Simulation summary

At the HSE06 hybrid DFT level, lithium rhenate(VII) (LiReO4) in I41cd (remark: doubtful) shows an electron effective mass of 5.01 electron masses.